Computed values

the aqueous cleavage of the B-O bond of B(OH)F-OSi(OH)3 (a cluster model of borosilicate glass) by HF2⁻ with NH4⁺, 3 further explicit waters, etchant at 1 mol/L, its parts already together, associative path by PBE0-D3(BJ)/SMD//B3LYP-D4 (remark: this method missed its lab check; rough, as its top isn't a saddle) → Gibbs free energy of activation ΔG‡ at 25 °C for the greatest climb from the reactants or any previously reached minimum (whether or not on the path) 48.8 kJ/mol, log10 of the per-bond transition state theory rate in s⁻¹ at 25 °C with 1 M preformed etchant complex 4.2
N dangling bond (backed by two Si) with added H near the interface of Si₃N₄ on the polar faces of GaN, 2.5 Å inside the a-Si₃N₄ layer, measured from interface 2 with the N-face (0001̄) of GaN by DFT-HSE06 (remark: one site in one model; a lower structure may be missing; not checked against measurements) → E_pass (vs. H₂ molecules, EF at GaN midgap, exothermic if negative) -1.62 eV